Simulation summary

* monoclinic ordered PtGe<sub>0.25</sub>Si<sub>0.75</sub> (space group Pm, No. 6), neutral silicon-on-platinum antisite (Si<sub>Pt</sub>) (site 4 of 4), supercell of 32 atoms: r2SCAN+D3(BJ) density of states N(E) averaged over approximately E<sub>F</sub> ± 0.4 eV 0.277 states/eV per atom
* tetragonal calcium niobium titanium oxide Ca<sub>2</sub>NbTiO<sub>6</sub> (space group P4/mmm, No. 123): r2SCAN+rVV10 density of states N(E) averaged over approximately E<sub>F</sub> ± 0.4 eV 0.203 states/eV per atom
* CrN (space group I4/mmm): PBE density of states N(E) averaged over approximately E<sub>F</sub> ± 0.4 eV 0.541 states/eV per atom, largest atomic spin magnetic moment 2.049 μ_B; vs expt.: CrN (orthorhombic, Pnma): ordered moment 2.4 μB (for Cr)
* trigonal MoRu<sub>2</sub>Ir<sub>2</sub>Al<sub>4</sub> intermetallic (space group P3m1, No. 156), neutral ruthenium-on-iridium antisite (Ru<sub>Ir</sub>) (next to 7 Al and 1 Ru), supercell of 36 atoms: MS2 density of states N(E) averaged over approximately E<sub>F</sub> ± 0.4 eV 0.726 states/eV per atom
* zirconium tantalum tin sulfide ZrTaSnS<sub>6</sub>, free-standing 2D crystal: r²SCAN density of states N(E) averaged over approximately E<sub>F</sub> ± 0.4 eV 0.254 states/eV per atom
* ZrTa4C5 (space group I4/m): PBEsol density of states N(E) averaged over approximately E<sub>F</sub> ± 0.4 eV 0.298 states/eV per atom
* NbW2Mo2 (space group I4mm): LDA density of states N(E) averaged over approximately E<sub>F</sub> ± 0.4 eV 0.458 states/eV per atom
* AuCuIn2 (space group P-3m1): PBE density of states N(E) averaged over approximately E<sub>F</sub> ± 0.4 eV 0.411 states/eV per atom